compound  symmetry  system  method  density of states within about 0.4 eV of the Fermi energy [states/eV per atom]  total energy per atom referenced to zero strain [meV per atom]  uniaxial stress (tension positive) [GPa]
Sc8Ru6CoRh  Cmmm  +4.5% uniaxial strain along [010]  PBEsol  0.807  19.22  8.123